With DFT (r2SCAN), we obtain for trigonal Al2Ge2Tm (space group P-3m1) a λ⟨ω²⟩ (r2SCAN, with any SOC correction) of 137 meV² and an α²F-weighted log-average phonon energy from r2SCAN, including any correction for SOC of 14.4 meV.

With Eliashberg theory (on r2SCAN's linear response, with PBEsol's spin-orbit correction), we obtain for tetragonal N4TaZr4 (space group I4/m) a λ⟨ω²⟩ (r2SCAN, with any SOC correction) of 765 meV² and an α²F-weighted log-average phonon energy from r2SCAN, including any correction for SOC of 29.8 meV.

With DFT (r2SCAN), we obtain for orthorhombic MoScSi (space group Pnma) a λ⟨ω²⟩ (r2SCAN, with any SOC correction) of 189 meV² and an α²F-weighted log-average phonon energy from r2SCAN, including any correction for SOC of 25.6 meV.

With DFT (r2SCAN), we obtain for cubic Ag2Pd6S (space group Fm-3m) a λ⟨ω²⟩ (r2SCAN, with any SOC correction) of 65 meV² and an α²F-weighted log-average phonon energy from r2SCAN, including any correction for SOC of 9.5 meV.

With DFT (r2SCAN), we obtain for C2InZr3 MAX phase a λ⟨ω²⟩ (r2SCAN, with any SOC correction) of 287 meV² and a logarithmic average phonon frequency ω_log of 22.3 meV.

Calculations on Y4Mg3Ir2 (space group P2/m) with Eliashberg theory (on r2SCAN's linear response, with PBEsol's spin-orbit correction) yield a λ⟨ω²⟩ (r2SCAN, with any SOC correction) of 91 meV² and an α²F-weighted log-average phonon energy from r2SCAN, including any correction for SOC of 10.9 meV.

Calculations on rhombohedral PtTe (space group R-3m) with Eliashberg theory (on r2SCAN's linear response, with PBEsol's spin-orbit correction) yield a λ⟨ω²⟩ (r2SCAN, with any SOC correction) of 65 meV² and an α²F-weighted log-average phonon energy from r2SCAN, including any correction for SOC of 9.5 meV.

Calculations on YSc2Pd3 (space group P4/mmm) with DFT (r2SCAN) yield a λ⟨ω²⟩ (r2SCAN, with any SOC correction) of 72 meV² and an α²F-weighted log-average phonon energy from r2SCAN, including any correction for SOC of 10.8 meV.

With DFT (r2SCAN), we obtain for CsCl-type RuZr a λ⟨ω²⟩ (r2SCAN, with any SOC correction) of 77 meV² and a logarithmic average phonon frequency ω_log of 20.8 meV.

Calculations on Y4As3 (space group R-3m) with DFT (r2SCAN) yield a λ⟨ω²⟩ (r2SCAN, with any SOC correction) of 53 meV² and an α²F-weighted log-average phonon energy from r2SCAN, including any correction for SOC of 12.1 meV.

Calculations on cubic Pd3S4 (space group Fd-3m) with DFT (r2SCAN) yield a λ⟨ω²⟩ (r2SCAN, with any SOC correction) of 137 meV² and a logarithmic average phonon frequency ω_log of 17.3 meV.

Calculations on Sc5NbN4 (space group C2/m) with DFT (r2SCAN) yield a λ⟨ω²⟩ (r2SCAN, with any SOC correction) of 409 meV² and an α²F-weighted log-average phonon energy from r2SCAN, including any correction for SOC of 28.2 meV.

With Eliashberg theory (on r2SCAN's linear response, with PBEsol's spin-orbit correction), we obtain for rhombohedral Sb3Sn (space group R-3m) a λ⟨ω²⟩ (r2SCAN, with any SOC correction) of 52 meV² and a logarithmic average phonon frequency ω_log of 8.6 meV.

With Eliashberg theory (on r2SCAN's linear response, with PBEsol's spin-orbit correction), we obtain for hexagonal Hf2InN (space group P63/mmc) a λ⟨ω²⟩ (r2SCAN, with any SOC correction) of 301 meV² and an α²F-weighted log-average phonon energy from r2SCAN, including any correction for SOC of 18.9 meV.

Calculations on orthorhombic As2La3Se (space group Immm) with DFT (r2SCAN) yield a λ⟨ω²⟩ (r2SCAN, with any SOC correction) of 57 meV² and a logarithmic average phonon frequency ω_log of 15.7 meV.

Calculations on rhombohedral Al2C3V5 (space group R-3m) with DFT (r2SCAN) yield a λ⟨ω²⟩ (r2SCAN, with any SOC correction) of 633 meV², an α²F-weighted log-average phonon energy from r2SCAN, including any correction for SOC of 36.0 meV and a Jd (clean limit) of 0.00 MA/cm².

With DFT (r2SCAN), we obtain for monoclinic CuGe3Sc3 (space group C2/m) a λ⟨ω²⟩ (r2SCAN, with any SOC correction) of 120 meV² and a logarithmic average phonon frequency ω_log of 18.5 meV.

Calculations on orthorhombic Hg5IrY6 (space group Immm) with Eliashberg theory (on r2SCAN's linear response, with PBEsol's spin-orbit correction) yield a λ⟨ω²⟩ (r2SCAN, with any SOC correction) of 54 meV² and an α²F-weighted log-average phonon energy from r2SCAN, including any correction for SOC of 6.8 meV.

Calculations on rhombohedral CuPTl2 (space group R3m) with Eliashberg theory (on r2SCAN's linear response, with PBEsol's spin-orbit correction) yield a λ⟨ω²⟩ (r2SCAN, with any SOC correction) of 118 meV² and an α²F-weighted log-average phonon energy from r2SCAN, including any correction for SOC of 6.8 meV.

Calculations on Sc3S4 (space group I4/mmm) with DFT (r2SCAN) yield a λ⟨ω²⟩ (r2SCAN, with any SOC correction) of 217 meV² and an α²F-weighted log-average phonon energy from r2SCAN, including any correction for SOC of 26.6 meV.

Calculations on cubic BRu3Zr (space group Pm-3m) with DFT (r2SCAN) yield a λ⟨ω²⟩ (r2SCAN, with any SOC correction) of 193 meV², an α²F-weighted log-average phonon energy from r2SCAN, including any correction for SOC of 22.2 meV and a Jd (clean limit) of 0.00 MA/cm².

With Eliashberg theory (on r2SCAN's linear response, with PBEsol's spin-orbit correction), we obtain for cubic Hf3MgN4 (space group Pm-3m) a λ⟨ω²⟩ (r2SCAN, with any SOC correction) of 926 meV² and a logarithmic average phonon frequency ω_log of 28.0 meV.

Calculations on tetragonal HoRu2Si2 (space group I4/mmm) with DFT (r2SCAN) yield a λ⟨ω²⟩ (r2SCAN, with any SOC correction) of 211 meV² and an α²F-weighted log-average phonon energy from r2SCAN, including any correction for SOC of 19.3 meV.

With DFT (r2SCAN), we obtain for orthorhombic S2Y3Zn (space group Immm) a λ⟨ω²⟩ (r2SCAN, with any SOC correction) of 116 meV² and a logarithmic average phonon frequency ω_log of 17.0 meV.

With DFT (r2SCAN), we obtain for Sc4As3Se (space group Cmmm) a λ⟨ω²⟩ (r2SCAN, with any SOC correction) of 115 meV², an α²F-weighted log-average phonon energy from r2SCAN, including any correction for SOC of 23.7 meV and a Jd (clean limit) of 0.00 MA/cm².

Calculations on monoclinic Sc5Se5Si (space group C2/m) with DFT (r2SCAN) yield a λ⟨ω²⟩ (r2SCAN, with any SOC correction) of 113 meV², an α²F-weighted log-average phonon energy from r2SCAN, including any correction for SOC of 22.3 meV and a Jd (clean limit) of 0.00 MA/cm².

With Eliashberg theory (on r2SCAN's linear response, with PBEsol's spin-orbit correction), we obtain for CrB-type AlHf a λ⟨ω²⟩ (r2SCAN, with any SOC correction) of 150 meV² and a logarithmic average phonon frequency ω_log of 13.7 meV.

Calculations on trigonal Br3Os2Th4 (space group P-3m1) with Eliashberg theory (on r2SCAN's linear response, with PBEsol's spin-orbit correction) yield a λ⟨ω²⟩ (r2SCAN, with any SOC correction) of 49 meV² and an α²F-weighted log-average phonon energy from r2SCAN, including any correction for SOC of 6.6 meV.

With DFT (r2SCAN), we obtain for cubic MgOSc3 (space group Pm-3m) a λ⟨ω²⟩ (r2SCAN, with any SOC correction) of 186 meV² and an α²F-weighted log-average phonon energy from r2SCAN, including any correction for SOC of 27.4 meV.

Calculations on orthorhombic NTi3Tl (space group Cmcm) with Eliashberg theory (on r2SCAN's linear response, with PBEsol's spin-orbit correction) yield a λ⟨ω²⟩ (r2SCAN, with any SOC correction) of 370 meV² and an α²F-weighted log-average phonon energy from r2SCAN, including any correction for SOC of 22.7 meV.

With DFT (r2SCAN), we obtain for Sc2Zr2N3 (space group C2/m) a λ⟨ω²⟩ (r2SCAN, with any SOC correction) of 495 meV² and a logarithmic average phonon frequency ω_log of 31.8 meV.

With Eliashberg theory (on r2SCAN's linear response, with PBEsol's spin-orbit correction), we obtain for cubic Hf6N8Sc (space group Fm-3m) a λ⟨ω²⟩ (r2SCAN, with any SOC correction) of 839 meV² and an α²F-weighted log-average phonon energy from r2SCAN, including any correction for SOC of 31.3 meV.